Crystal & Symmetry & System & Functional & Remark & Result \\
\hline
reaction Mo(N(CH3)2)3(NH)* + H* → Mo(N(CH3)2)2(NH)* + HN(CH3)2* on Mo/N-terminated β-Mo2N(001) & - & - & rev-vdW-DF2 & this method missed its lab check; the saddle is only one stage's, and another may be higher; DFT didn't follow the whole path & E$_{act}$ vs. separately adsorbed reactants 1.32 eV \\
clean GaN(000$\bar{1}$) surface with gallium adatoms in a (2×2) arrangement & - & reaction N2H4(g) → NH2* + NH2* (dissociative adsorption; NH2 goes to the N rest atom and NH2 to the Ga adatom) at an adatom and the nearest rest atom (bare Ga and bare N), 1.05 nm² supercell & r2SCAN+rVV10 & - & N-N internuclear distance across the new bond in the optimized product structure 1.48 Å; bond distance of the new N-Ga bond in the product state 1.84 Å \\
low-density a-InGaZnO$_{4}$ model with ρ = 5.53 g·cm⁻³ & - & O atom (bonded to 1 Ga and 3 Zn; to 1 In, 1 Ga and 2 Zn without the defect; 2.19 Å from the defect) at an O vacancy holding one H (charge -1; as H on metal; the missing O was bonded to 1 In, 2 Ga and 1 Zn; nearest metals Ga at 1.8 Å, In at 2.5 Å, Ga at 2.5 Å, Zn at 2.7 Å and Zn at 2.9 Å) & r²SCAN & not checked against measurements; a learned potential made the glass; it may ionize in a larger cell; metals trap two of the electrons, and in HSE06 such forms are almost never as stable as charge +1; includes a lasting rearrangement of the glass; without the cell's charged background, about 0.2 eV higher per unit of positive charge; with the core hole its sign may differ & initial-state ΔBE(O 1s) vs. the O mean in the defect-free film -0.23 eV; initial-state O 1s core-level shift (CLS) from the same atom's binding energy in the pristine structure -0.08 eV \\
clean (0001) facet of Ru & - & (cyclopentadienyl)tris(dimethylamido)hafnium adsorbed on a full inhibitor layer of methanesulfonic acid (bound by MeSO3H → CH3SO3* + ½ H2; 5.7 per nm²), surface cell area 1.57 nm² & r2SCAN+rVV10 & - & shortest distance from the molecule's H to an inhibitor's O 2.36 Å; height of the precursor's Hf relative to the undisturbed layer's topmost non-H atom 3.8 Å; sum of the Bader net atomic charges over the adsorbed molecule 0.01 e \\
gas-phase negative ion formation via e⁻ + NbF$_{2}$ → NbF + F⁻ & - & - & r2SCAN-D4//ωB97X-D3(BJ) & not checked against measurements & 0 K thermochemical threshold energy 3.29 eV \\
α-quartz SiO2 & P3221 & As on Si's site next to B on Si's site, charge 0, C1 symmetry & PBEsol at r2SCAN's lattice & the structure may be metastable in r2SCAN & average distance between the defect B atom and 3 neighboring O atoms 1.432 Å \\
Cu at the Σ13 symmetric tilt grain boundary of bcc Mo with boundary plane (510) and tilt axis [001] & - & solute at the Mo site with the most free volume, 1 atom per 0.76 nm² & r²SCAN & this method missed its lab check & ΔE$_{seg}$ (bulk Mo substitutional reference, negative = exothermic segregation) -0.18 eV \\
Al$_{3}$Li & Pm$\bar{3}$m, cubic & aluminum vacancy defect (Vac$_{Al}$) & LAK + defect scattering theory & not checked against measurements & specific residual resistivity (dilute limit) 6.75 μΩ cm per at.% \\
Heusler InNi$_{2}$Ti & - & r2SCAN-relaxed structure & r2SCAN+SOC + Boltzmann transport with a constant mean free path & the same calculation in r2SCAN missed its lab check; the lattice has imaginary phonons at 295 K in one or more functionals; the mean Hall coefficient's sign depends on the scattering that is assumed & ordinary Hall effect (OHE) coefficient at 295 K (weak field, negative for electrons) -0.023 ×10⁻¹⁰ m³/C \\
gas-phase reaction Al(CH3)3 + Si(O)(OSiH3)3 → Al(CH2)(CH3)2 + Si(OH)(OSiH3)3 & - & second reactant: a molecular model of a non-bridging oxygen, which is an Si-O radical; surface modeled: silica & ωB97X-D3(BJ) & - & Hirshfeld atomic charge of aluminum in product 1 0.56 e; new O–H bond length in the second product 0.96 Å; Mayer bond order between the newly bonded O and H atoms in the second product 0.93; Hirshfeld net atomic charge on the oxygen atom at the site of reaction in the second product -0.31 e \\
gaseous WF6(SMe2) & - & - & PBE0-D3(BJ) & - & shortest W-F distance, centre to ligand 1.850 Å; longest W–F distance from central atom to ligand 1.867 Å; W-S bond distance, center to ligand 2.719 Å; intrinsic atomic orbital charge on the central W 2.38 e; Bader partial charge on the W centre 3.43 e \\
m-HfO$_{2}$ & - & fluorine substituting for oxygen (F$_{O}$), charge 0, spin 1/2, on the O site with 3 Hf at a mean 2.08 Å, about C1 symmetry, nucleus: Hf with 7 O at 2.05 to 2.24 Å, 3.38 Å from the atom with the most spin & HSE06 & hardly checked against measurements for such a metal; the orbital term is left out, and may be large; the isotropic part lacks core polarization & isotropic component of the ¹⁷⁷Hf hyperfine tensor 19.2 MHz; ¹⁷⁷Hf anisotropic hyperfine parameter b (A∥ = a + 2b) -0.97 MHz \\
monoclinic O$_{2}$Zr & P2$_{1}$/c, monoclinic & arsenic substituting for oxygen (As$_{O}$), charge +2, spin 1/2, on the O site with 3 Zr at a mean 2.09 Å, about C1 symmetry, nucleus: O with 3 Zr at 2.10 to 2.23 Å and 1 As at 2.28 Å, 2.28 Å from the atom with the most spin & r2SCAN on HSE06 geometries & this charge is never the stable one; in a test radical the isotropic part was over 25% off the all-electron value & isotropic hyperfine interaction with the oxygen-17 nucleus -23.3 MHz; axial component of the ¹⁷O hyperfine tensor, (A∥ − A$_{iso}$)/2 -9.38 MHz \\
pristine MgO(100) & - & N atom (bonded to 3 H, and to Mg of the surface) of intact adsorbed NH3, 0.71 nm⁻² coverage & HSE06 ΔSCF on r2SCAN+rVV10 geometries & - & N 1s core-level binding energy (CLBE, from the surface's pre-adsorption vacuum level, aligned to one measured peak) 405.32 eV \\
zinc blende GaP & - & tantalum substituting for gallium (Ta$_{Ga}$), neutral defect with 2 unpaired electrons, concentration 1 × 10²⁰ cm⁻³ & HSE06 (partly with r2SCAN force constants) + T-matrix and Boltzmann transport & the same calculation in r2SCAN missed its lab check; leaves out scattering by the defect's spin or reorientation; from a small supercell, whose images affect the defect strongly & κ$_{L}$ reduction at 300 K 67 %; extra thermal resistivity at T = 300 K 18 m K/kW \\
cubic AsGa & - & gallium vacancy defect (Vac$_{Ga}$), charge -1, spin 1, about C3v symmetry, nucleus: As with 4 Ga at 2.45 to 2.48 Å, 4.13 Å from the atom with the most spin, mean of 6 alike & HSE06 & probably depends on the cell's size; the isotropic part lacks core polarization; in a test radical the isotropic part was over 25% off the all-electron value & isotropic part of the ⁷⁵As hyperfine interaction 8.36 MHz; b(⁷⁵As) (anisotropic hf term, A∥ = a + 2b) 8.62 MHz \\